Simulation summary

crystal & space group & case & functional & result \\
\hline
Ti2ZrS6 & P-3m1 & neutral Zr-on-Ti antisite, 36-atom cell, from the pure elements & PBE+D3(BJ) & defect formation energy -0.74 eV \\
Ga$_3$Al$_2$P$_3$As$_2$ & R3m & (11-20) surface plane, t$_{film}$ = 5.8 Å & LDA & calculated E$_g$ (direct) 0.359 eV \\